Simulation summary

AuSnBi (P3m1, #156), (11-20) facet, film 4.2 angstroms in thickness by r²SCAN => density of states within about 0.2 eV of the Fermi level 0.624 states/eV per atom